r2SCAN+rVV10 run on monoclinic cobalt ruthenium tantalum selenide (Co2RuTa4Se12) in C2/m finished: avg. Bader vol. (Co) = 11.0 Å³, avg. Bader vol. (Ru) = 18.1 Å³, avg. Bader vol. (Ta) = 13.0 Å³, avg. Bader vol. (Se) = 25.8 Å³
DFT (r2SCAN) run on orthorhombic cesium silver oxide (CsAgO2) in Cmcm finished: average net Bader charge per Cs atom = 0.87 e, average net Bader charge per Ag atom = 1.09 e, average net Bader charge per O atom = -0.98 e
DFT (r2SCAN) run on Ti2NiB2 in Cmmm finished: heat of formation = -0.8 eV per atom
DFT (r2SCAN) run on MgPd12Pt3 in P4/mmm finished: Pd 4d projected DOS at the Fermi level (states/eV per Pd atom) = 1.39, Pt 5d projected DOS at the Fermi level (states/eV per Pt atom) = 1.69